Simulation summary

LaPd$_{4}$As$_{3}$ (P4/mmm) was studied in r2SCAN, where its cell volume per atom equals 18.6 Å³ per atom.

Within r2SCAN, RhCu$_{8}$Zn$_{6}$ (R-3) is found to have an electron occupation of the 4d subshell per rhodium atom of 8.8, an occupied Rh 4d band centre relative to E$_{F}$ of -2.46 eV, an electron occupation of the 3d subshell per copper atom of 9.8, an occupied Cu 3d band centre relative to E$_{F}$ of -3.01 eV, an electron occupation of the 3d subshell per zinc atom of 10 and an occupied Zn 3d band centre relative to E$_{F}$ of -7.48 eV.

AuTi4N2S (P-6m2) was studied in r2SCAN, where its optical dielectric constant (real part, 633 nm) equals -3.5 and its imaginary dielectric function ε$_{2}$(633 nm) equals 21.

Within r²SCAN shifted to the HSE06 gap, Pu$_{2}$PoO$_{6}$ (P-3m1) is found to have an E$_{onset}$ (direct absorption, α = 1/μm) of 3.07 eV, a calculated optical absorption onset relative to E$_{g}$ of 0.18 eV, an E$_{onset}$ (direct absorption, α = 10/μm) of 3.20 eV, an optical absorption coefficient for vertical transitions at a wavelength of 589 nm of 0.00 per μm and an ideal solar conversion efficiency of a 0.5 micron thick PV cell without phonon-assisted absorption of 3.6 %.

Within r2SCAN, YbAgS$_{2}$ (I4$_{1}$/amd) is found to have a magnetisation μ$_{0M}$ of 0.093 T and a spin polarization ratio at the Fermi level of -84 %.

Within r2SCAN, Ca$_{3}$In$_{2}$Sn$_{4}$ (C2/m) is found to have an optical dielectric constant (real part, 633 nm) of 9.4 and an imaginary dielectric function ε$_{2}$(633 nm) of 24.

Within r2SCAN, Ca$_{3}$Rh$_{2}$Zn$_{3}$ (Cmcm) is found to have an optical dielectric constant (real part, 633 nm) of -6.2 and an imaginary dielectric function ε$_{2}$(633 nm) of 14.

Within r²SCAN+rVV10, Y5SiBi4 (I4/m) is found to have an optical dielectric constant (real part, 633 nm) of 5.0 and an imaginary dielectric function ε$_{2}$(633 nm) of 8.9.

Na$_{2}$NpCl$_{6}$ (P4$_{2}$/mnm) was studied in r²SCAN+rVV10, where its N$_{V}$ (300 K) equals 1.5e+21 cm^-3, its energy separation to the next valence band of the same spin equals 0.00 eV and its energy offset to the valence-band maximum of the other spin channel equals 0.83 eV.

Within r2SCAN, Rh$_{3}$AuB (R-3m) is found to have a N(E$_{F}$) with SOC of 0.82 per eV per atom.

Within r2SCAN, skutterudite Co$_{2}$Ge$_{3}$Se$_{3}$ is found to have a C11 of 208 GPa, a C12 of 49.5 GPa, a C13 of 59.7 GPa, a C33 of 204 GPa, a C44 of 85.9 GPa and a C14 of 10.5 GPa.

PdAu3In2 (C2/m) was studied in r2SCAN, where its Fermi-level DOS projected onto Pd 4d orbitals (per eV per Pd atom) equals 0.16, its Fermi-level DOS projected onto Au 5d orbitals (per eV per Au atom) equals 0.076, its Fermi-level DOS projected onto In 5s orbitals (per eV per In atom) equals 0.11 and its Fermi-level DOS projected onto In 5p orbitals (per eV per In atom) equals 0.30.

Zr$_{2}$Cr$_{3}$Fe (Amm2) was studied in r2SCAN, where its C11 equals 143 GPa, its C12 equals 68.2 GPa, its C13 equals 38.8 GPa, its C22 equals 154 GPa, its C23 equals 40.5 GPa and its C33 equals 175 GPa.

Fe12SiB5 (Immm) was studied in r2SCAN, where its mean Bader basin volume V$_{Bader}$ of Fe equals 10.0 Å3, its mean Bader basin volume V$_{Bader}$ of Si equals 12.7 Å3 and its mean Bader basin volume V$_{Bader}$ of B equals 8.2 Å3.

YSc$_{4}$Mg (P4/mmm) was studied in r2SCAN, where its shortest Sc–Mg distance equals 3.15 Å, its shortest Sc–Sc bond length equals 3.18 Å and its shortest Y–Sc distance equals 3.42 Å.

Within r2SCAN, ZrS$_{2}$ (Fd-3m) is found to have a B/G of 1.47, a longitudinal sound velocity of 4.82 km/s, a sound velocity v$_{T}$ (shear mode) of 2.88 km/s, a Debye-averaged speed of sound of 3.19 km/s, a Debye temp. of 329 K and a κ$_{ph}$,min of 0.71 W m-1 K-1.